The F_O defect in hexagonal lanthanum(III) oxide (on the O site with 6 La neighbours at a mean 2.73 Å, net spin 1 μB at charge 0 and 0 μB at charge -1, in a metastable form at charge -1) was studied in DD-r2SCAN (remark: the host also self-traps holes; such values missed their lab check), where its vertical emission energy for recombination of a valence band hole with the defect in charge state -1 equals 4.86 eV. Interstitial S in TaN (P-6m2) (most stable site, S takes a site of N and pushes that atom out, S next to 6 Ta and 4 N, host N displaced off the lattice sites) was studied in r2SCAN meta-GGA, where its S LVM energy (lowest of 3 modes, fixed host) equals 57 meV, its S vibrational energy ħω (middle of three modes, frozen host lattice) equals 62 meV and its highest of the three localised-mode energies of sulfur (frozen host) equals 64 meV. the aqueous cleavage of the Si-N bond of Si(NH2)3-N(SiH3)2 (a cluster model of silicon nitride) by NH2O⁻ (3 further explicit waters, etchant at 1 mol/L, associative path) was studied in PBE0-D3(BJ)/SMD//B3LYP-D4 (remark: this method missed its lab check; ωB97M-V's Si-N barriers are far below those from measured etch rates), where its ΔG‡ at 25 °C (maximum rise in G from the reactants or any prior minimum) equals 61.1 kJ/mol and its log10 k (Eyring, per bond, k in s⁻¹, 25 °C, 1 M etchant) equals 2.1. Within r2SCAN+rVV10//rev-vdW-DF2, SiHCl2 adsorbed on Si-terminated TaSi2(10-12) precovered with 6.5 I per nm² (1.53 nm² cell) (remark: the same calculation in rev-vdW-DF2 missed its lab check on clean surfaces; the surface itself rearranges; the layer rearranges into a higher form than its reference, and a lower one may exist; an adsorbed state may be short-lived; the search may have missed a lower arrangement of the layer) is found to have an E_form (ref. HCl(g), SiH4(g), H2(g)) of -1.31 eV and a shift in adsorption energy vs. the clean surface (positive if weaker) of 1.26 eV. a substrate-free HfO2 film 6 cation layers thick, cut parallel to the (010) plane of the non-polar Pbcn crystal (indexed on a 4.9 × 5.7 × 5.2 Å cell, with 1 H2O taken up on each face per 25 Å² cell) was studied in HSE06 on r2SCAN+rVV10 geometries (remark: not checked against measurements), where its E(parent bulk) − E(monoclinic P21/c bulk) equals 65.5 meV per cation. Within r2SCAN meta-GGA, Br_i migration in CoSi (cobalt monosilicide) (No. 198) (on the way Br takes a site of Co and pushes that atom out) (remark: not checked against measurements; the small cell strains the interstitial, raising its energy; the small cell strains the saddle, raising its energy; an unconverged hop may be higher) is found to have a 3D migration energy barrier E_m without zero-point correction of 1.02 eV and an E_m (3D diffusion, with ZPE) of 1.01 eV. N(CH3)2 adsorbed on Si-terminated tetragonal MoSi2(112) precovered with 1.2 N(CH3)2 per nm² (1.65 nm² cell) was studied in optB88-vdW//rev-vdW-DF2 (remark: the same calculation in rev-vdW-DF2 missed its lab check on clean surfaces), where its E_form (ref. CH4(g), NH3(g), H2(g)) equals 0.55 eV. The reaction O-H* + Si(OMe)4 + NH3 → O-Si(OMe)3* + MeOH + NH3 (first ligand exchange) on SiO2(101) (α-cristobalite, 4.9 single silanols/nm²) (1.63 nm² cell) was studied in rev-vdW-DF2//r2SCAN+rVV10 (remark: r2SCAN+rVV10 missed its lab check on barriers; a lower path may exist), where its E_act (adsorbed reactants → TS) equals 0.62 eV, its transition state energy E_TS referenced to the non-interacting reactants equals -1.03 eV, its reverse barrier from the adsorbed products equals 0.60 eV and its overall energy barrier including desorption (largest rise from any state to a subsequent one) equals 1.14 eV. C_i migration in Ti5Si3 (pentatitanium trisilicide) (No. 193) (at the highest saddle for diffusion along [001], C next to 3 Ti) was studied in r2SCAN meta-GGA (remark: rough, from a coarse k-mesh), where its defect relaxation volume equals 7.1 Å^3. vacant O site near the boundary between non-crystalline HfO2 and non-crystalline SiO2 (1.4 Å into the amorphous SiO2 from interface 2, total charge +1, reaction: H in the O vacancy → the vacancy + H on a nearby anion) was studied in r2SCAN + transition-state theory with a kT/h prefactor (remark: one path at one site in one model; an end point may not be fully relaxed; may include a change elsewhere in the stack; more than one step, with one saddle converged; the reactants have a lower arrangement; not checked against measurements), where its log10 k_f (k_f in s⁻¹, ZPE-corrected) at 125 °C equals -25.1 and its log10 k_f (k_f in s⁻¹, ZPE-corrected) at 400 °C equals -9.3. The Ge_i defect in Ta4N3 (No. 139) (vacancy-ordered rock-salt structure) was studied in r2SCAN meta-GGA, where its Ge Bader charge equals -1.13 e, its magnetic moment on the Ge atom equals 0 μB, its defect relaxation volume equals 15.5 Å^3, its shortest germanium-tantalum distance equals 2.38 angstrom and its shortest germanium-nitrogen distance equals 3.03 angstrom. Within HSE06 on r2SCAN geometries, substitutional Mo on the Si site at the Si-core 30° Shockley partial in the basal plane of SiC (carborundum) (No. 186) (4H polytype, Burgers vector 1/3⟨1-100⟩, line along ⟨11-20⟩, glide plane (0001), core structure: glide set, with its core atoms paired along the line, one defect per 12.3 Å of line) (remark: the same calculation in r2SCAN missed its lab check in Si) is found to have a segregation energy to the dislocation for charge state 0, sign chosen so that positive means attraction of 0.71 eV and a segregation energy to the dislocation for charge state +1, sign chosen so that positive means attraction of 0.79 eV.